Crystal  Symmetry  Case  Method  Result
CCrNTi  Cm  (001)-plane biaxial strain: -2.4%  MACE-MPA-0 (machine-learned potential)  energy relative to the unstrained cell 13.47 meV/atom; mean in-plane stress, positive in tension -10.88 GPa
ordered Ge0.9375Si0.0625  Pm  under uniaxial strain of -1.5% in the [010] direction  Tersoff (force field)  energy relative to the unstrained cell 2.226 meV/atom; uniaxial stress, positive in tension -2.132 GPa
In2Ga3N5  R3m  +1% biaxial strain in the (0001) plane  DFT (PBEsol)  energy relative to the unstrained cell 2.609 meV/atom; mean in-plane stress, positive in tension 3.203 GPa
cuprite (Cu2O)  -  under uniaxial strain of +2% in the [110] direction  MACE-MPA-0 (machine-learned potential)  energy relative to the unstrained cell 0.367 meV/atom; uniaxial stress, positive in tension 0.444 GPa
cubic SrTiO3  Pm-3m  -1.2% biaxial strain in the (110) plane  rigid-ion Morse (force field)  energy relative to the unstrained cell 3.953 meV/atom; mean in-plane stress, positive in tension -4.452 GPa
wurtzite CdTe  P63mc  -1% biaxial strain in the (0001) plane  Stillinger-Weber (force field)  energy relative to the unstrained cell 1.753 meV/atom; mean in-plane stress, positive in tension -0.835 GPa
ordered Ge0.5Si0.5O2  Cmmm  (001)-plane biaxial strain: -1.5%  PBE+D3  energy relative to the unstrained cell 5.277 meV/atom; mean in-plane stress, positive in tension -6.593 GPa
VOF3  Pnc2  -0.75% biaxial strain in the (100) plane  PBE+D3(BJ)  energy relative to the unstrained cell 0.539 meV/atom; mean in-plane stress, positive in tension -0.195 GPa